Calculated properties

| crystal | space group | system | functional | distance from the W atom to its nearest neighbour, As (charge +2) [Å] |
|---|---|---|---|---|
| zinc-blende InAs | F-43m | interstitial W | r2SCAN+rVV10 | 2.50 |